1. (101) face of α-cristobalite (SiO2) bearing 4.9 single silanols (≡Si–OH) per square nanometre, reaction O-Ti(OEt)3* + H2O → O-Ti(OH)(OEt)2* + EtOH (co-reactant's ligand exchange; following O-H* + Ti(OEt)4 → O-Ti(OEt)3* + EtOH; the grafted Ti is bonded to one O of the surface), 1.63 nm² cell: r²SCAN+rVV10 post-reaction bond distance R(Ti-O) of the newly formed bond 1.83 Å, post-reaction bond distance R(H-O) of the newly formed bond 0.98 Å
2. GaAs(110), with one OH on each top Ga and one H on each top As, reaction O-H* + Ti(NMe2)4 → O-Ti(NMe2)3* + HNMe2 (first ligand exchange), 1.35 nm² cell: r²SCAN+rVV10 Ti-O internuclear distance across the new bond in the optimized product structure 1.82 Å